Calculated properties

The reaction Al* + 3 F* + 2 CF3COOH(g) → Al vacancy + AlF(CF3COO)2(g) + 2 HF(g) at a top Al atom (originally bonded to 5 F) on alpha-AlF3 (01-12), 5-fold coordinated site (surface unit cell of 1.92 nm²) was studied in r²SCAN+rVV10 (remark: this method missed its lab check on which materials etch), where its overall reaction energy per removed atom equals 5.61 eV. Within r²SCAN+rVV10//rev-vdW-DF2, the SiHI2–H bond-breaking step SiH2I2* → SiHI2* + H* on Ni-terminated δ-Ni2Si(100) (b < a < c) with 5.7 I nm⁻² preadsorbed (1.05 nm² surface supercell) (remark: the same calculation in rev-vdW-DF2 missed its lab check on clean surfaces' barriers; an adsorbed state may be short-lived) is found to have an activation barrier relative to the adsorbed reactant of 0.22 eV. Within LAK ΔSCF on r²SCAN geometries, a Zn atom (neighbours O at 1.84, 1.87 and 1.93 Å; nearest metal Zn at 3.01 Å; 2.29 Å from the defect) at an O vacancy (charge +2; the missing O was bonded to 4 Zn; nearest metals Zn at 2.0 Å, Zn at 2.1 Å, Zn at 2.1 Å, Zn at 2.3 Å and Ga at 3.3 Å) in amorphous In-Ga-Zn oxide (In:Ga:Zn = 5:1:6) (remark: not checked against measurements; a learned potential made the glass; without the cell's charged background, about 0.2 eV higher per unit of positive charge) is found to have a zinc 2p core-level binding energy minus its mean value in the film without defects of 0.98 eV. interstitial H in amorphous Sn-Zn oxide (Sn:Zn = 1:2) (charge +1, as a hydroxyl whose O is bonded to Sn at 2.04 Å, Zn at 2.15 Å, with the next O 1.72 Å from H) was studied in r2SCAN (remark: a learned potential made the glass; this method's wavenumbers just missed their lab check), where its harmonic wavenumber of the O–H stretching mode equals 3425 cm^-1, its O–H bond length equals 0.978 Å and its Bader charge on H equals 0.60 e. N incorporated on the O sublattice in anatase titanium dioxide (M_tot = 1 μ_B at q = +6, M_tot = 0 μ_B at q = +5, metastable state at q = +5) was studied in r2SCAN (remark: it has rearranged away from the named sites; one charge is never the lowest (negative U); an unsure charge correction; such barriers missed their lab check, and real ones can be far lower), where its classical electron capture barrier at charge +6 from the configuration coordinate diagram equals 0.00 eV. Within HSE06 on r²SCAN geometries, an O atom (bonded to 1 In and 2 Ga; 2.89 Å from the defect) at interstitial H (charge -1; as H on metal; nearest metals Ga at 1.6 Å, In at 2.5 Å, In at 2.8 Å, In at 3.0 Å and Ga at 3.2 Å) in a-In-Ga-O (cation ratio In:Ga = 2:1) (remark: such values missed their lab check; a learned potential made the glass; usually not the lowest form at this charge) is found to have a C_Q (e²qQ/h) of ¹⁷O of 5.52 MHz. Within DD-r²SCAN, H at an interstitial site neighboring C incorporated on the O sublattice in beta-gallium(III) oxide (O site with 3 Ga ligands, mean bond length 1.91 Å, net spin moment 0 μB when the charge is +3 and 1 μB when it is +2, metastable geometry at charge +3) (remark: it has rearranged away from the named sites; one charge is never the lowest (negative U); the host also self-traps holes; such values missed their lab check) is found to have an Eem for hole capture at q = +2 (vertical, if radiative) of 0.83 eV and a Franck-Condon photoionization energy for hole release from charge +3 of 4.11 eV. Si–O bond cleavage in Si(OH)3-OSi(CH3)3 (silylated oxide or low-k film cluster model) by HF2⁻ in aqueous solution (3 additional explicit water molecules, 1 M etchant, associative mechanism) was studied in ωB97M-V/C-PCM//B3LYP-D4 (remark: this method missed its lab check; the change with temperature is unreliable), where its log10(k_Eyring/s⁻¹) per bond at 80 °C with 1 mol/L etchant equals -2.1. Within r2SCAN, silica in P4_12_12 (α-cristobalite structure, tension along [100] under uniaxial stress) is found to have a true tensile stress at 8.8% strain of 5.84 GPa, a true tensile stress at 9.1% strain of 6.33 GPa, a true tensile stress at 9.4% strain of 6.86 GPa, a true tensile stress at 10% strain of 7.88 GPa, a true tensile stress at 12.5% strain of 11.9 GPa and a true tensile stress at 15% strain of 16.0 GPa. gaseous GaMe(OtBu) (name: (tert-butoxo)(methyl)gallium) was studied in binary-encounter-Bethe (BEB) theory on Hartree-Fock orbitals with an ωB97M-V threshold (remark: this method missed its lab check), where its peak electron-impact total ionization cross section (TICS) equals 17.9 Å². Within transition-state theory with Eckart tunneling on PW6B95-D3(BJ)//ωB97X-D3(BJ), the gas-phase reaction HfFI3 + HF → HfF2I2 + HI (remark: the same calculation in ωB97M-V missed its lab check on rates) is found to have a base-10 logarithm of the limiting high-pressure rate constant k∞ in cm³ molecule⁻¹ s⁻¹ at 100 °C of -13.4, a base-10 logarithm of the limiting high-pressure rate constant k∞ in cm³ molecule⁻¹ s⁻¹ at 200 °C of -13.2, a base-10 logarithm of the limiting high-pressure rate constant k∞ in cm³ molecule⁻¹ s⁻¹ at 300 °C of -13.1 and a base-10 logarithm of the limiting high-pressure rate constant k∞ in cm³ molecule⁻¹ s⁻¹ at 400 °C of -12.9. H at an interstitial site neighboring Mg incorporated on the B sublattice in h-boron nitride (at the measured lattice, charge -1, spin 1/2, about Cs symmetry, nucleus: Mg with 4 N at 1.95 to 2.25 Å and 1 H at 2.07 Å, part of the defect, 2.36 Å from the atom with the most spin) was studied in PBEsol on HSE06 geometries (remark: this charge is never the stable one; the isotropic part lacks core polarization), where its ²⁵Mg Fermi contact term a_iso equals -54.1 MHz and its b(²⁵Mg) = (A∥ − a)/2 equals -3.75 MHz.